crystal & case & functional & remark & order of magnitude, log10(k/s⁻¹), of the forward rate with zero-point vibrational energy correction at 125 °C & order of magnitude, log10(k/s⁻¹), of the forward rate with zero-point vibrational energy correction at 400 °C \\
\hline
near-interface oxygen vacancy in a-Al2O3/a-InGaZn4O7 & 2.1 Å into the amorphous Al2O3 from interface 2, total charge +1, reaction: H in the O vacancy → the vacancy + H on a nearby anion & r2SCAN + transition-state theory with a kT/h prefactor & one path at one site in one model; the reactants have a lower arrangement; not checked against measurements & -1.5 & 4.6 \\